CuGe6Te7 [P-1] was studied in r2SCAN+rVV10, where its E_exfol equals 35.0 meV/Å² and its exfoliation energy per unit area without the van der Waals term equals 21.6 meV/Å². KS9 [No. 15] was studied in r2SCAN+rVV10, where its magnetization M equals 0.00 Bohr magnetons per atom. ordered Ge0.75Si0.25O2 [No. 152] was studied in DD-r2SCANH with spin-orbit coupling, where its E_g^dir − E_g (DD-r2SCANH) equals 0.03 eV. Within r2SCAN+rVV10, CsS5Se4 [No. 2] is found to have a modulus of rigidity of 6 GPa and a tensile modulus of 16 GPa. N20Zr19 [No. 164] was studied in r2SCAN, where its E_f equals -1.86 eV/atom. Within r2SCAN, AlPt5Y [No. 123] is found to have an average energy of a set of vacancies of 1.13 eV. Within the study of a defect in HSE06 (with r2SCAN's lattice and size correction), the hydrogen interstitial (H(i)) in As2BeGe [No. 122] is found to have a donor level below the CBM (HSE06) of 0.22 eV and an ionisation energy of the defect's deepest level with respect to the nearer band edge (HSE06) of 0.22 eV. Ba2H2O2PtS2 [No. 12] was studied in r2SCAN, where its average volume per atom equals 18.9 Å³ per atom.